Calculated properties

rhombohedral TlInO2 in R-3m by HSE06 => theoretical band-gap energy 1.4 eV
orthorhombic HgBe2O3 in Cmmm by DD-r2SCANH with spin-orbit coupling => theoretical band-gap energy 3.5 eV
tetragonal CsBaBi in P4/nmm by r2SCAN => theoretical density 4.76 g/cm³, energy above the lowest-energy combination of other phases 32 meV atom⁻¹, atomization energy per atom 2.56 eV atom⁻¹
LiZnSb in F-43m by PBE => volume 22 A^3/atom
LaCo2Al3 in Cmcm by r2SCAN => maximum on-site magnetic moment 1.26 μ_B, net magnetization 0.00 T, magnitude of the spin polarization at the Fermi level 0.0 %, magnetic energy difference ΔE = E_other − EFM (lowest-energy other order) -21 meV per magnetic atom
monoclinic ordered SrSe0.25S0.75 in C2/m by HSE06 => theoretical minimum direct band gap 3.67 eV
SnClF3 in P4/nmm by r2SCAN+rVV10 => volume 18 A^3/atom
rhombohedral Ge2O3Cl2 in R-3 by r2SCAN+D4 => volume 20 A^3/atom
monoclinic silicon triboride in P2/m by r2SCAN => enthalpy of formation 0.0 eV atom⁻¹
hexagonal Y3Mg3NiSi2 in P-62m by r2SCAN => net spin moment 0.0 μB per atom
trigonal BaPb2Cl6 in P3 by G0W0 from r2SCAN (with r2SCAN's spin-orbit coupling added) => theoretical minimum direct band gap (G0W0+SOC) 5.02 eV, theoretical minimum direct gap minus fundamental gap from G0W0 with spin-orbit coupling 0.00 eV
ilmenite sodium antimonate in R-3 by PBE => theoretical density 4.69 g/cm³, energy above the lowest-energy combination of other phases -107 meV atom⁻¹, atomization energy per atom 4.22 eV atom⁻¹ [lab value: density = 4.82 g/cm³ (brizziite, specific gravity)]